- (10-11) SrOs2O6 surface in P-31m, no. 162, film 6.8 angstroms in thickness: hybrid DFT (HSE06) (remark: doubtful: it includes the strain energy of another functional's geometry) γ_surf 0.41 J m-2
- Ti2Pt2Pd in P4/mbm, (100) surface, 14.6 Å film: DFT-LDA (remark: doubtful: it includes the strain energy of another functional's geometry) γ_surf 2.26 J m-2